First-principles data

## aqueous deprotonation reaction [Zn(H2PO4)(H2O)5]⁺ → [Zn(HPO4)(H2O)5] + H⁺, ligand, in any protonation state: phosphate
r²SCAN-D4/SMD//B3LYP-D4 with no outer waters and a literature proton hydration energy results
remark: the same calculation in ωB97M-V/SMD missed its lab check; the method's mean absolute error on like measurements is 4.0 log units
pK_a at 25 °C: 4.2